DFT results

[TM] rhombohedral ordered TaSe₀.₇₅S₁.₂₅ (R3m): calculated Eg = 0.0 eV
[hybrid DFT (HSE06)] cubic ZrIn₆ (Fm3̄m) (remark: without LO-TO splitting): top zone-centre optical mode = 181 cm^-1
[DFT (PBEsol)] B2 CoAl: electronic DOS in a window of about ±0.2 eV centered on the Fermi energy = 0.461 states/eV per atom, average Fermi velocity = 2.819 10⁵ m/s, G_VRH = 118.9 GPa, E_VRH = 296.4 GPa, elastic stiffness c11 = 303.4 GPa, elastic stiffness c12 = 139.7 GPa [observed: Young's modulus 300 GPa (B2, 250 K)]
[BEEF-vdW] hexagonal MnZn₂Al₆ (P6̄2c) (remark: doubtful): cell volume per atom = 15 A^3/atom
[DFT (r2SCAN)] orthorhombic Hf₂TiVO₈ (Pmmm): cell volume per atom = 11 A^3/atom
[MS1] Sr2TaNbN2O4 (P4bm) (remark: doubtful: it includes the strain energy of another functional's geometry): formation energy from the elements = -2.4 eV/atom
[rVV10] HfMo2O8 (P-3m1) (remark: doubtful: it relaxed to a cell whose proportions differ from the given one's by over 8%): effective mass of electrons = 0.93 m_0
[vdW-DF-cx] monoclinic Lu₂Pd₅PtSi (Cm): electronic DOS in a window of about ±0.2 eV centered on the Fermi energy = 0.289 states/eV per atom
[SCAN+rVV10] orthorhombic PtO₂F (C222₁) (remark: doubtful: it includes the strain energy of another functional's geometry): formation energy from the elements = -0.4 eV/atom
[SevenNet-0 (machine-learned potential)] rhombohedral Hg₃Pb₄S₃Se₄ (R3m): lowest q = 0 optical phonon frequency ν_opt (minus sign if imaginary) = -38.60 cm^-1
[DFT (PBEsol)] orthorhombic MoRu₅ (Cmmm): cell volume per atom = 14 A^3/atom
[DFT (r2SCAN)] tetragonal LaFeSi (P4/nmm), +1.5% (100) biaxial strain: cell volume per atom = 21 A^3/atom
[PET-OMat-S (machine-learned potential)] Ga2Sb2Te5Se (P1): bulk modulus = 16 GPa
[DFT (r2SCAN)] ZrNbO4 (I-4m2): formation energy from the elements = -3.2 eV/atom
[DFT (PBEsol)] hexagonal Fe₆AlGe (P6̄m2), ferromagnetic (0001) sheets with alternating magnetization: cell volume per atom = 11 A^3/atom
[DFT (PBEsol)] orthorhombic Eu₂CuAu₃Ge₄ (C222): electronic DOS in a window of about ±0.2 eV centered on the Fermi energy = 1.278 states/eV per atom, spin polarization near the Fermi level = 77.50 %, largest local spin magnetic moment μ_spin = 6.494 Bohr magnetons